Calculated properties

crystal & space group & case & functional & remark & result \\
\hline
trigonal Sn₄Pb₂Se₅Te & P3m1, no. 156 & tin-site gold (site 2 of 4), 1/12 substitution & DFT-r2SCAN & - & unit-cell edge length a 4.412 Å; c-axis lattice parameter 21.28 Å; mean distance between the dopant and its 6 nearest neighbours 3.081 Å; ΔV/V (per-atom volumes) 0.797 % \\
rhombohedral ZrLa₂CaO₆ & R3, no. 146 & lanthanum-site cerium (site 2 of 2), 1/6 substitution & DFT-PBEsol & - & unit-cell edge length a 5.893 Å; c-axis lattice parameter 14.68 Å; mean distance between the dopant and its 6 nearest neighbours 2.403 Å; ΔV/V (per-atom volumes) -0.218 % \\
tetragonal SnHgCuAgS₄ & I-4, no. 82 & tin-site bismuth, 1/4 substitution & DFT-r2SCAN & - & unit-cell edge length a 5.761 Å; c-axis lattice parameter 11.22 Å; mean distance between the dopant and its 4 nearest neighbours 2.638 Å; ΔV/V (per-atom volumes) 1.512 % \\
rhombohedral SnAu₅ & R32, no. 155 & tin-site platinum, 12.5% Pt doping & DFT-r2SCAN & - & unit-cell edge length a 5.104 Å; c-axis lattice parameter 14.55 Å; mean distance between the dopant and its 12 nearest neighbours 2.906 Å; ΔV/V (per-atom volumes) -0.862 % \\
CaWO4 & I41/a & Y substituting for Ca, 25% Y & DFT-r2SCAN & - & unit-cell edge length a 5.237 Å; c-axis lattice parameter 11.26 Å; mean distance between the dopant and its 8 nearest neighbours 2.366 Å; ΔV/V (per-atom volumes) -1.710 % \\
tetragonal AlTlCu₂Se₄ & I-42m, no. 121 & copper-site nickel, 1/8 substitution & DFT-r2SCAN & - & unit-cell edge length a 5.822 Å; c-axis lattice parameter 11.15 Å; mean distance between the dopant and its 4 nearest neighbours 2.392 Å; ΔV/V (per-atom volumes) 0.248 % \\
TiFeSi & Pnma & - & DFT-r2SCAN & - & unit-cell edge length a 6.014 Å; b-axis lattice constant 3.888 Å; c-axis lattice parameter 6.632 Å \\
trigonal Au₂V₄CN & P-3m1, no. 164 & carbon-site silicon, 1/4 substitution & DFT-r2SCAN & - & unit-cell edge length a 2.986 Å; c-axis lattice parameter 13.15 Å; mean distance between the dopant and its 6 nearest neighbours 2.231 Å; ΔV/V (per-atom volumes) 3.427 % \\
trigonal Zn₂Cd₆Se₅Te₃ & P3m1, no. 156 & selenium-site arsenic (site 2 of 5), 1/15 substitution & DFT-r2SCAN & - & unit-cell edge length a 4.348 Å; c-axis lattice parameter 28.86 Å; mean distance between the dopant and its 4 nearest neighbours 2.575 Å; ΔV/V (per-atom volumes) -0.134 % \\
tetragonal AgPd₃Ti₂ & P4/mmm, no. 123 & - & DFT-PBEsol & - & unit-cell edge length a 2.830 Å; c-axis lattice parameter 11.39 Å \\
hexagonal Ga₅InSr₃Ba₂ & P-6m2, no. 187 & gallium-site lead (3-fold site), 1/20 substitution & DFT-r2SCAN & - & unit-cell edge length a 5.919 Å; c-axis lattice parameter 10.79 Å; mean distance between the dopant and its 3 nearest neighbours 2.896 Å; ΔV/V (per-atom volumes) 0.901 % \\
rhombohedral MnBi₂PdO₆ & R3, no. 146 & manganese-site chromium, 1/4 substitution & DFT-r2SCAN & not the ground state; doubtful: the run may have ended in a false, metastable or unconverged electronic or spin state & unit-cell edge length a 5.634 Å; c-axis lattice parameter 13.76 Å; mean distance between the dopant and its 6 nearest neighbours 1.962 Å; ΔV/V (per-atom volumes) -0.432 % \\